r2SCAN meta-GGA gives an In atom (with a share of the trapped electrons; neighbours O at 2.12, 2.13, 2.22, 2.28 and 2.52 Å; nearest metal Zn at 2.67 Å; 1.97 Å from the defect) at an O vacancy (charge 0; the missing O was bonded to 2 In and 2 Zn; nearest metals In at 2.0 Å, Zn at 2.0 Å, Zn at 2.1 Å, In at 2.4 Å and Zn at 3.4 Å) in amorphous ternary oxide containing indium and zinc in a mole ratio of 1 to 2 (remark: a learned potential made the glass; it may ionize in a larger cell) a change in s-orbital occupation in the atomic sphere relative to the same atom in the defect-free structure of 0.07.